First-principles data

Co(PF3)2 adsorbed on Co/Si-terminated CoSi(100) was studied in rev-vdW-DF2 (remark: a bond is so stretched that an adsorbate may be little more than its pieces; some starts fell apart, so it may be short-lived), where its shortest Co–Si bond length between adsorbate and surface equals 2.17 Å, its shortest bond from adsorbate Co to surface Co equals 2.54 Å, its shortest P–Co bond length between adsorbate and surface equals 2.04 Å, its intramolecular Co–P bond length of the adsorbed species equals 2.73 Å and its longest F-P bond length in the adsorbate equals 1.64 Å. Within rev-vdW-DF2, adsorbed Co(CO) on Si-terminated CoSi2(111) is found to have a shortest Co–Si bond length between adsorbate and surface of 2.29 Å, a shortest bond from adsorbate Co to surface Co of 2.60 Å, an intramolecular Co–C bond length of the adsorbed species of 1.75 Å and an intramolecular C–O bond length of the adsorbed species of 1.16 Å.